Calculations on cubic WMnNiAl in F-43m, No. 216 (+1.5% shear deformation between [001] and [110]) with DFT-PBEsol yield a density of states within about 0.2 eV of the Fermi energy of 1.155 states/eV per atom, an avg. Fermi velocity vF of 2.515 10⁵ m/s, a strain-induced change in total energy of 1.053 meV/atom and a shear stress σs of 1.798 GPa. With DFT-PBEsol, we obtain for orthorhombic Ag2ZnSiS2Te2 in Fmm2, No. 42 a density of states within about 0.2 eV of the Fermi energy of 0.046 states/eV per atom.